Simulation summary

1. NiNa2Mn2O6 (No. 146): GGA-PBEsol net magnetization 0.18 μ_B/atom
2. NiPd2Fe (P4/mmm), +2% biaxial strain in the (001) plane, other dimensions held: HSE net magnetization 1.31 μ_B/atom
3. ZrNbFe3Co (R3m): r²SCAN (remark: doubtful) net magnetization 0.00 μ_B/atom
4. Mn4AlC2As (No. 187), FM: r2SCAN+rVV10 net magnetization 1.11 μ_B/atom
5. IrNiAg3Ru2 (No. 8): GGA-PBEsol net magnetization 0.17 μ_B/atom
6. Co3AgCu4 (Cm), +1.12% shear strain between [100] and [010]: HSE (remark: doubtful: the cells may be in different spin or electronic states, so their differences needn't come from the stated change) net magnetization 0.76 μ_B/atom
7. MnFe4Pt3Pd4 (No. 47), under +4.5% shear between [100] and [010]: r²SCAN (remark: not the ground state) net magnetization 1.61 μ_B/atom
8. ordered Ta0.75Nb0.25FeCoGa (No. 215), at p = 2 GPa: GGA-PBEsol net magnetization 0.25 μ_B/atom
9. Ca2CoZnO6 (No. 12): HSE net magnetization 0.30 μ_B/atom
10. Na6CrS4 (No. 186), antiferromagnetic order between adjacent (0001) planes: SCAN+rVV10 net magnetization 0.00 μ_B/atom
11. MgCrSi4O10 (No. 130): LDA+U net magnetization 0.25 μ_B/atom
12. MnFe4Pt2Ni (No. 6): GGA-PBEsol (remark: doubtful: it relaxed to a cell whose proportions differ from the given one's by over 8%) net magnetization 1.83 μ_B/atom
13. FePtPd3Ni3 (No. 25): r²SCAN net magnetization 0.87 μ_B/atom
14. Hf2CoIr2NiAl2 (P-4m2): GGA-PBEsol net magnetization 0.13 μ_B/atom
15. Fe14MnCo (No. 139): r²SCAN net magnetization 2.43 μ_B/atom
16. U4Ir4TlIn (No. 83), (001) in-plane biaxial strain of +2.25%: LDA net magnetization 0.20 μ_B/atom